DFT results

compound & space group & case & method & remark & result \\
\hline
Ni$_{4}$ReSc & F-43m & - & LDA (VWN) & - & density of states within about 0.2 eV of the Fermi level 1.620 states/eV per atom; spin polarisation near the Fermi level 6.48 %; largest spin moment on one atom 0.664 μB \\
ScAgCuIn & F-43m & -2% biaxial strain in the (001) plane & DFT-r2SCAN & - & density of states within about 0.2 eV of the Fermi level 0.357 states/eV per atom; mean Fermi velocity 6.165 10⁵ m/s; energy relative to the unstrained cell 3.625 meV/atom; mean in-plane stress, positive in tension -1.413 GPa \\
Au$_{2}$InAg & Pmm2 & - & optB88-vdW & - & density of states within about 0.2 eV of the Fermi level 0.334 states/eV per atom; mean Fermi velocity 9.910 10⁵ m/s \\
Ir$_{2}$ZrCa & P4/mmm & - & rSCAN & doubtful & density of states within about 0.2 eV of the Fermi level 0.369 states/eV per atom; mean Fermi velocity 5.612 10⁵ m/s \\
PdSrSb & P6$_{3}$/mmc & - & MS-B86bl & - & density of states within about 0.2 eV of the Fermi level 0.709 states/eV per atom \\
ZnPt$_{3}$CaSr & R3m & +1.5% uniaxial strain parallel to [1-100] & DFT-r2SCAN & - & density of states within about 0.2 eV of the Fermi level 0.279 states/eV per atom; energy relative to the unstrained cell 2.065 meV/atom; uniaxial stress, positive in tension 2.280 GPa \\
TiW & Amm2 & - & MS-B86bl & - & density of states within about 0.2 eV of the Fermi level 1.073 states/eV per atom \\
LaPd2Ga & P63/mmc & - & HSEsol & - & density of states within about 0.2 eV of the Fermi level 0.393 states/eV per atom \\
CuSrO$_{2}$ & Cmcm & - & r²SCAN+SOC & - & density of states within about 0.2 eV of the Fermi level 0.168 states/eV per atom \\
ZnInY$_{4}$ & P4/mmm & constrained to the Y$_{4}$AuZn lattice & DFT (LDA) & - & density of states within about 0.2 eV of the Fermi level 1.165 states/eV per atom \\
Ag$_{2}$Hf & P4/nmm & pressure: 2.5 GPa & DFT-PBEsol & doubtful & density of states within about 0.2 eV of the Fermi level 0.358 states/eV per atom \\
CuCa & R-3m & - & DFT-PBEsol & - & density of states within about 0.2 eV of the Fermi level 0.593 states/eV per atom; Drude plasma energy (along c) 4.530 eV; resistivity times mean free path, ρλ (mean over directions) 13.60 10⁻¹⁶ Ω m²; resistivity times mean free path, ρλ (in the basal plane) 12.86 10⁻¹⁶ Ω m²; resistivity times mean free path, ρλ (along c) 15.39 10⁻¹⁶ Ω m² \\